Computed values

With HSE06 on r2SCAN geometries, we obtain for an O atom (bonded to 1 In, 1 Ga and 2 Zn; 3.45 Å from the defect) at interstitial H (charge -1; as a hydroxyl; nearest metals Zn at 2.4 Å, Zn at 2.6 Å, In at 2.7 Å, In at 2.7 Å and Zn at 2.8 Å) in amorphous InGaZnO_x (In/Ga/Zn molar ratio 2/1/3) (remark: such values missed their lab check; a learned potential made the glass; it may ionize in a larger cell; metals trap two of the electrons, and in HSE06 such forms are almost never as stable as charge +1; includes a lasting rearrangement of the glass) a quadrupole coupling C_Q of ¹⁷O of 3.59 MHz.
With scalar-relativistic r2SCAN, we obtain for an isolated Mo⁰–Tc⁰ atom pair (lowest electronic state found, relative to the separate atoms) (remark: not checked against measurements; r2SCAN's free Tc atom has a configuration that isn't the lowest in CCSD(T)) an interaction energy (1 Å apart) of 177.3 eV, an interaction energy (1.1 Å apart) of 103.9 eV, an interaction energy (1.2 Å apart) of 60.30 eV, an interaction energy (1.3 Å apart) of 33.80 eV, an interaction energy (1.4 Å apart) of 17.63 eV and an interaction energy (1.5 Å apart) of 7.933 eV.
With ωB97M-V//ωB97X-D3(BJ), we obtain for gaseous Zn(NEtMe) (name: (ethylmethylamido)zinc) a change in the anion's energy on relaxing from the neutral's geometry of -0.18 eV.
Calculations on rhombohedral B4C (space group R-3m) with rev-vdW-DF2 (remark: not checked against measurements) yield a harmonic enthalpy of formation at 298 K of -0.047 eV/atom.
With HSE06 hybrid DFT, we obtain for w-AlN:Er with Er at 16.7% of cation sites (stress-free, one quasi-random Al40Er8N48 cell) (remark: this method missed its lab check; 4f levels left out) a calculated band gap (counting any defect levels) of 4.73 eV.
Calculations on S at the Σ17 (410)[001] symmetric tilt grain boundary in fcc Cu (substituting on the most compressed Cu site, one solute atom per 0.79 nm²) with r2SCAN meta-GGA (remark: this method missed its lab check) yield a segregation energy from a substitutional site in bulk Cu (negative if bound) of -0.76 eV.
Calculations on the gas-phase dissociative electron attachment e⁻ + VCp2 → VCp⁻ + Cp with r2SCAN-D4//ωB97X-D3(BJ) (remark: not checked against measurements; a ground state's spin is unsure) yield a thermochemical threshold energy at 0 K of 4.40 eV.
Calculations on an ordered monolayer of the alkyne C6H10 (Si-H* + R-C≡CH → Si-CH=CHR*, R = butyl) on Si(100)-(2×1), with one H on each dimer atom (3.38 molecules per nm², 2 per cell) with rev-vdW-DF2 (remark: this kind of calculation missed its lab check; such tilts were far too large) yield a mean tilt of the tails from the surface normal of 67 degrees.
With PBEsol ΔSCF on r2SCAN+rVV10 geometries, we obtain for a Ru atom (in C7H9Ru; bonded to 5 C, and to O and 4 Ru of the surface) of the adsorbed product of the step Ru(EtCp)2 → Ru(EtCp)* + EtCp* on (2×2)-O_hcp/Ru(0001) at θ_O = 0.25 (coverage 0.99 per nm²) (remark: its lab check passed, but had no case like this; the product may have lower forms; less sure for a transition metal in a compound) a core-level Ru 3d5/2 binding energy (from the Fermi level, calibrated to one measured line) of 279.91 eV and a core-level Ru 3d5/2 binding-energy shift (relative to the substrate's own line) of -0.08 eV.
With r2SCAN+rVV10, we obtain for the reaction 1/2 H2(g) → H(surface) on initially bare W(110), after adsorbing 28.3 H per nm² (0.85 nm² cell) (remark: this method missed its lab check) a mean reaction energy (from zero up to this coverage) of -0.42 eV and a mean reaction energy (from 21.2 per nm² up to this coverage) of 0.16 eV.
Calculations on substitutional Br at the Si site 1.4 Å below the Si-terminated (011) surface of MnP-type RhSi (axes b < a < c) with BEEF-vdW on rescaled rev-vdW-DF2 geometries (remark: the same calculation in rev-vdW-DF2 missed its lab check on pure metals; metastable, as the impurity lies over 1 eV lower away from the site) yield a substitution energy (Br taken from gaseous HBr minus ½ H2, Si returned to solid Si) of 3.17 eV.
Calculations on HF adsorbed on amorphous SiO2 with 4.1 F per nm² (coverage 0.69 per nm², intact) with HSE06-D3//r2SCAN+rVV10 (remark: not checked against measurements; one small patch, and a learned potential made the glass; the surface is metastable, as it has a lower form) yield an adsorption energy (negative if bound) of -0.31 eV.
With r2SCAN on r2SCAN+rVV10 geometries, we obtain for a C atom (bonded to 2 H, C and S) of intact adsorbed BuSH on clean Rh(111) surface (coverage 1.01 per nm²) (remark: at best metastable, as a reacted form is lower) a Bader charge of C (ground state) of -0.09 e, a Bader charge of C (with the core hole, counting its charge) of -1.06 e and an adsorbate's gain of Bader electrons with the core hole (which overstates the charge transfer) of 0.71.
With harmonic transition-state theory on optB88-vdW//rev-vdW-DF2, we obtain for the reaction Ti(N(CH3)2)3(NH2)(Cp)* + H* → Ti(N(CH3)2)2(NH2)(Cp)* + HN(CH3)2* on N/Ti-terminated TiN(100) (remark: the same calculation in rev-vdW-DF2 missed its lab check on barriers; the saddle is only one stage's, and another may be higher; DFT didn't follow the whole path) a log10 of the forward rate constant in s⁻¹ (200 °C, per site at unit coverages) of 2.4, a log10 of the forward rate constant in s⁻¹ (300 °C, per site at unit coverages) of 4.3, a log10 of the forward rate constant in s⁻¹ (400 °C, per site at unit coverages) of 5.6 and a log10 of the backward rate constant in s⁻¹ (300 °C, per site at unit coverages) of -11.2.
With HSE06 on r2SCAN+rVV10 geometries, we obtain for a substrate-free Hf0.5Zr0.5O2 film 6 cation layers thick, cut parallel to the (110) plane of the tetragonal P42/nmc crystal (indexed on a 3.6 × 3.6 × 5.2 Å cell, Hf and Zr in alternate planes, with 2 HF taken up on each face per 26 Å² cell) (remark: not checked against measurements; it may have no barrier to the lower form; sensitive to the arrangement of H; only metastable; the k-mesh can miss a band edge) an ionisation energy (mean of both faces) of 8.28 eV, an electron affinity (mean of both faces) of 2.17 eV and a calculated band gap (counting any surface states) of 6.11 eV.
Calculations on the reaction HCl(g) → Cl(surface) + 1/2 H2(g) on GaAs(110) + 1.5 Cl/nm² (adsorbed on the bare surface) (1.35 nm² cell) with rev-vdW-DF2//r2SCAN+rVV10 (remark: r2SCAN+rVV10 missed its lab check on metals) yield a mean reaction energy (from zero up to this coverage) of -0.69 eV.
With RPBE//rev-vdW-DF2, we obtain for CH2C adsorbed on Si-terminated PtSi(011) (axes b < a < c) (remark: the same calculation in rev-vdW-DF2 missed its lab check; the surface itself rearranges) a formation energy (against CH4(g) and H2(g)) of 3.42 eV.
Calculations on a Ti atom (bonded to 4 Cl, and to 2 N of the surface) of intact adsorbed TiCl4 on clean AlN(10-10) surface (coverage 1.08 per nm²) with r2SCAN ΔSCF on r2SCAN+rVV10 geometries (remark: not checked against measurements; partly dissociated, with a bond stretched by over 18%; less sure, as electrons probably drifted into a level that the hole pulls down; less sure for a transition metal in a compound) yield a core-level Ti 2p3/2 binding-energy shift (relative to Ti bonded to 4 Cl in gaseous TiCl4) of -2.73 eV and a final-state (screening) part of the Ti 2p3/2 shift (relative to Ti bonded to 4 Cl in gaseous TiCl4) of -2.30 eV.
With rev-vdW-DF2//r2SCAN+rVV10, we obtain for the reaction Ca* + 2 F* + Sn(acac)2(g) → Ca vacancy + CaF(acac)(g) + SnF(acac)(g) at a top Ca atom (originally bonded to 7 F) on (111) facet of CaF2 (1.52 nm² cell) (remark: r2SCAN+rVV10 missed its lab check on which materials etch) an overall reaction energy per atom removed of 5.14 eV.
Calculations on one triplet O2 molecule in amorphous hydrogenated silicon carbide (a-SiC:H) containing 42 at.% hydrogen (Si40C44H60 model) (at one cell's bottleneck, in a ring of 9 Si and 9 C atoms, centred 1.66 Å from the nearest atom of the undisturbed glass, closest contact O to H 1.87 Å) with rev-vdW-DF2 on r2SCAN+rVV10 geometries (remark: not checked against measurements; the glass is a bond-switching model; the search can miss sites where the gas takes an electron or reacts) yield a barrier to permeation (highest point of the easiest path through the glass, relative to the free gas) of 1.48 eV and a barrier to diffusion (highest point of the easiest path through the glass, relative to the lowest site) of 1.60 eV.
With optB86b-vdW, we obtain for an AbA-CaC-AbA-stacked MoSe2/WSe2/WSe2 heterotrilayer (bottom layer first) (sites lettered from the bottom, anions in capitals, strained to a common lattice) (remark: not checked against measurements) a spacing between the facing atomic planes of layers 1 and 2 (from the bottom) of 3.179 Å and a spacing between the facing atomic planes of layers 2 and 3 (from the bottom) of 3.199 Å.
With LAK on r2SCAN geometries, we obtain for a Zn atom (neighbours O at 1.88, 1.96 and 2.00 Å; nearest metal In at 3.02 Å; 2.09 Å from the defect) at an O vacancy (charge +1; the missing O was bonded to 1 In and 2 Zn; nearest metals Zn at 2.1 Å, Zn at 2.2 Å, In at 2.2 Å, Zn at 3.5 Å and In at 5.0 Å) in a-InGaZnO4 at a low density of 5.24 g/cm³ (remark: not checked against measurements; a learned potential made the glass; the isotropic part lacks core polarization; this form is never the stable one in HSE06) an isotropic ⁶⁷Zn hyperfine coupling of 18.6 MHz, a principal ⁶⁷Zn hyperfine value (smallest in size) of 13.6 MHz, a principal ⁶⁷Zn hyperfine value (middle in size) of 18.4 MHz and a principal ⁶⁷Zn hyperfine value (largest in size) of 23.8 MHz.
With r2SCAN+rVV10 + spin-orbit coupling, we obtain for Ni adatom on a freestanding 2H-MoTe2 monolayer (remark: the same atoms are lower as another defect; such values missed their lab check) a transition level above valence band (+1/0) of -0.32 eV, a transition level below conduction band (+1/0) of 1.36 eV and a transition level relative to the vacuum level (+1/0) of -5.27 eV.
Calculations on pseudomorphic Ir/Au(111) with rev-vdW-DF2 (remark: the same calculation in r2SCAN+rVV10 missed its lab check on wetting) yield an energy per atom to add monolayer 1 from the unstrained bulk metal (negative if it wets) of 1.53 eV, an energy per atom to add monolayer 2 from the unstrained bulk metal of 0.08 eV, an energy per atom to add monolayer 3 from the unstrained bulk metal of 0.18 eV, a change in surface energy from the first monolayer, against the bulk metal of 3.31 J/m², a binding energy per atom of the first monolayer against free atoms (positive if bound) of 6.18 eV and an energy per atom to bury the first monolayer under the substrate's top layer of -0.48 eV.
Calculations on an isolated N⁰–Ge⁰ atom pair (lowest electronic state found, relative to the separate atoms) with scalar-relativistic r2SCAN (remark: not checked against measurements) yield an interaction energy (0.9 Å apart) of 54.04 eV, an interaction energy (1 Å apart) of 30.76 eV, an interaction energy (1.1 Å apart) of 15.97 eV, an interaction energy (1.2 Å apart) of 6.864 eV, an interaction energy (1.3 Å apart) of 1.469 eV and an interaction energy (1.4 Å apart) of -1.545 eV.
With r2SCAN+rVV10, we obtain for one Hf atom on free-standing graphene with a divacancy whose 4 rim atoms are replaced by N (remark: not checked against measurements; leaving the opening costs more) a barrier to pass through the sheet from where it lands of 1.35 eV.
Calculations on gaseous ZrCl(OH)3 (name: chlorotrihydroxozirconium) with CCSD(T)//ωB97X-D3(BJ) (remark: not checked against measurements; a structure keeps a stray imaginary mode) yield an adiabatic ionization energy of 10.59 eV.
Calculations on Si-O bond scission in Si(CH3)(OH)2-OSiH3 (low-k SiCOH cluster model) by aqueous OH⁻ in the presence of N(CH3)4⁺ (3 further explicit waters, etchant at 1 mol/L, its parts already together, associative path) with ωB97M-V/SMD//B3LYP-D4 (remark: this method missed its lab check) yield an electronic energy of the reactant complex relative to the separated reactants of -82.7 kJ/mol, an electronic energy of the first transition state relative to the separated reactants (Si-O forms) of -34.2 kJ/mol, an electronic energy of the intermediate relative to the separated reactants (adduct) of -54.1 kJ/mol, an electronic energy of the second transition state relative to the separated reactants (Si-O breaks) of -43.1 kJ/mol and an electronic energy of the product complex relative to the separated reactants of -89.0 kJ/mol.
Calculations on the band of the O-H stretch of weakly hydrogen-bonded OH bonded to two Al (mixed with the O-H stretch of hydrogen-bonded OH bonded to two Al; one mode per cell) at the reacting site before the step O-H* + O-MoF5* → (O)2MoF4* + HF (earlier: MoF6 binds at O-H and loses F as HF) on hydroxylated α-Al2O3(0001) (15.3 bridging OH/nm²) (1.4 nm² cell) with DFT (PBEsol) (remark: not checked against measurements; rough, from few k-points) yield an infrared intensity (per cell, summed over both in-plane directions) of 6.6 km/mol.
With rev-vdW-DF2 with HSE06 band edges, we obtain for Zr on Zn's site in zinc-blende ZnSe (space group F-43m) (with the pure elements as reservoirs) (remark: not checked against measurements) a formation energy with Fermi level in mid gap of 0.16 eV and a most stable charge with Fermi level in mid gap of 2 e.
With r2SCAN+rVV10, we obtain for the reaction HfCp2Cl2 → Hf(C5H5)2Cl* + Cl* (HfCp2Cl2 = dichlorobis(cyclopentadienyl)hafnium) on OH-terminated amorphous TiO2 (4.1 OH nm⁻²) (1.46 nm² cell) (remark: this method missed its lab check on barriers; one patch of a glass that a learned potential made) an activation barrier (from the adsorbed state) of 0.11 eV and a transition-state energy (relative to the separated reactants) of -1.31 eV.
Calculations on surface decomposition of CH3CHC* to CH2CHC* + H* on the Si termination of tetragonal-phase MoSi2(112) with RPBE//rev-vdW-DF2 (remark: the surface itself rearranges) yield an activation barrier from the adsorbed reactant of 0.60 eV.